First-principles data

Cs2(NO3)Cl in Cm, gap: G0W0 / the Bethe-Salpeter equation (on r2SCAN's bands, from G0W0's gap) / calculated photon energy of the first bright exciton (counted from G0W0's gap): 6.76 eV
LaAcO2Te in P4/mmm / r2SCAN meta-GGA / volume: 23.6 Å³ per atom
LiAgI2 in Pna21 / r2SCAN+rVV10 / calculated least direct gap: 3.10 eV
MnGe3Se4 in R3m / r2SCAN+rVV10 / formation energy: -0.35 eV per atom